DFT results

## Fe2GeSi (P4/mmm)
PET-OMat-S (machine-learned potential) results
c44: 68.18 GPa
Poisson's ratio (Voigt–Reuss–Hill average): 0.318
longitudinal sound velocity v_l (polycrystalline): 6.390 km/s
S-wave velocity of the polycrystalline material: 3.303 km/s
θ_D^el: 491.3 K